DFT results

[GGA-PBE] monoclinic Zr2Ta2Si3Ge (Pm, monoclinic): mean separation ⟨d⟩ between zirconium and its 11 closest neighbors = 2.938 Å